Computed values

HLE16 gives a neutral Ga interstitial in Sr4RuGaO8 (Cmmm) (28-atom cell) (remark: not the ground state) a net spin moment of the cell of 3 μB and a largest spin moment on one atom of 1.194 μB.
HSE06 predicts that a nitrogen-for-oxygen substitution (N_O) (site 1 of 2) in LuH2O2Cl (#62) (1 in 16) has a lattice constant a of 12.84 Å, a lattice constant b of 3.514 Å, a lattice constant c of 6.249 Å, a mean distance from the doped site to its nearest neighbour of 1.021 Å and a change in volume per atom of 0.517 %.